Computed values

Crystal & Case & Functional & Remark & Result \\
\hline
wurtzite AlN with 41.7% Sc on the cation sublattice & (0001) film at -2% biaxial strain, one quasi-random Al28Sc20N48 cell & r²SCAN+rVV10 & - & cell volume normalized per cation site 23.31 Å3; c/a ratio 1.580; ⟨u⟩ 0.3876; (σxx + σyy)/2 with z along the plane normal, tensile positive -5.2 GPa \\
Ba:HfO2 in the antipolar Pbca phase, 3.12 cation% Ba, with compensating V_O on 1.56% of O sites & clamped to the polar phase's (001) plane at +3% biaxial strain, in its own lowest orientation, one quasi-random Hf31BaO63 cell & r²SCAN+rVV10 & - & cell volume normalized per cation site 34.19 Å3; (σxx + σyy)/2 with z along the plane normal, tensile positive 9.7 GPa \\
Ge-doped t-ZrO2 (P42/nmc, 6.25% Ge on cation sites) & clamped to the polar phase's (111) plane at -1% biaxial strain, in its own lowest orientation, one quasi-random Zr30Ge2O64 cell & r²SCAN+rVV10 & - & cell volume normalized per cation site 33.52 Å3; (σxx + σyy)/2 with z along the plane normal, tensile positive -0.6 GPa \\
wurtzite GaN with B on 16.7% of the cation sites & (0001) film at 0% biaxial strain, one quasi-random Ga40B8N48 cell, uniform polarization reversal through the layered hexagonal structure & r²SCAN+rVV10 & - & volume per cation site (TS) 21.75 Å3; saddle-point c/a ratio 1.735; calculated band-gap energy (at the transition state) 2.31 eV \\
wurtzite Al0.75Sc0.25N with Gd on 2.08% of the cation sites & stress-free, one quasi-random Al35Sc12GdN48 cell, uniform polarization reversal through the layered hexagonal structure & r²SCAN+rVV10 & 4f levels left out & volume per cation site (TS) 21.69 Å3; saddle-point c/a ratio 1.287; calculated band-gap energy (at the transition state) 2.23 eV \\
Sc:Hf0.5Zr0.5O2 in the antipolar Pbca phase, 6.25 cation% Sc, with compensating V_O on 1.56% of O sites & clamped to the polar phase's (111) plane at 0% biaxial strain, in its own lowest orientation, one quasi-random Hf15Zr15Sc2O63 cell & r²SCAN+rVV10 & - & cell volume normalized per cation site 33.36 Å3; (σxx + σyy)/2 with z along the plane normal, tensile positive 0.7 GPa \\
tetragonal (P42/nmc) ZrO2 with Se on 1.56% of the anion sites & stress-free, Zr32O63Se cell & r²SCAN+rVV10 & the tetragonal cell is distorted, and is tetragonal only on average & cell volume normalized per cation site 34.48 Å3 \\
Pca2₁ Hf0.5Zr0.5O2 with 3.12% Ti on the cation sites & stress-free, one quasi-random Zr16Hf15TiO64 cell & r²SCAN+rVV10 & - & cell volume normalized per cation site 33.36 Å3; mean displacement of the anions along the polar axis from the cubic fluorite positions 0.286 Å \\
strontium and titanium co-doped zinc blende GaN, 8.33 at.% Sr and 8.33 at.% Ti on the cation sublattice & stress-free, one quasi-random Ga40Sr4Ti4N48 cell & r²SCAN+rVV10 & - & cell volume normalized per cation site 24.01 Å3 \\
magnesium- and silicon-codoped wurtzite GaN, with 8.33% and 8.33% of cation sites occupied, respectively & stress-free, one quasi-random Ga40Mg4Si4N48 cell, lowest unconstrained path found for polarization reversal in 48 formula units & r²SCAN+rVV10 & - & volume per cation site (TS) 22.96 Å3; saddle-point c/a ratio 1.645; calculated band-gap energy (at the transition state) 2.21 eV \\
beryllium- and silicon-codoped wurtzite AlN, with 8.33% and 8.33% of cation sites occupied, respectively & stress-free, one quasi-random Al40Be4Si4N48 cell & r²SCAN+rVV10 & - & cell volume normalized per cation site 20.10 Å3; c/a ratio 1.603; ⟨u⟩ 0.3818 \\
antipolar orthorhombic (Pbca) Hf0.5Zr0.5O2 with C on 3.12% of the cation sites & stress-free, one quasi-random Zr16Hf15CO64 cell & r²SCAN+rVV10 & - & cell volume normalized per cation site 33.34 Å3 \\
zinc blende Ga0.75Sc0.25N with B on 12.5% of the cation sites & stress-free, one quasi-random Ga30Sc12B6N48 cell & r²SCAN+rVV10 & - & cell volume normalized per cation site 22.77 Å3 \\
wurtzite Al0.83Sc0.17N with 2.08% In on the cation sublattice & stress-free, one quasi-random Al39Sc8InN48 cell & r²SCAN+rVV10 & - & cell volume normalized per cation site 22.08 Å3; c/a ratio 1.578; ⟨u⟩ 0.3859 \\
polar orthorhombic (Pca21) ZrO2 with Ca on 3.12% of the cation sites and compensating vacancies on 1.56% of the O sites & (111) film at +1% biaxial strain, one quasi-random Zr31CaO63 cell & r²SCAN+rVV10 & - & cell volume normalized per cation site 34.45 Å3; mean displacement of the anions along the polar axis from the cubic fluorite positions 0.265 Å; (σxx + σyy)/2 with z along the plane normal, tensile positive 3.3 GPa \\
Ga,F-codoped polar orthorhombic Hf0.5Zr0.5O2 (Pca2₁) with Ga on 6.25% of cation sites and F on 3.12% of anion sites & stress-free, one quasi-random Hf15Zr15Ga2O62F2 cell, uniform polarization reversal with the polar and spacer layers swapping roles & r²SCAN+rVV10 & another path to the same state is lower & volume per cation site (TS) 35.25 Å3; calculated band-gap energy (at the transition state) 5.01 eV \\